Calculated properties

[rev-vdW-DF2] hexagonal Ga2SbCl (P-6m2): E_form = -0.26 eV atom⁻¹
[rigid-ion Morse (force field)] BaCaTi2O6 (P4/mmm), at 4 GPa: mean atomic volume = 11.8 Å^3/atom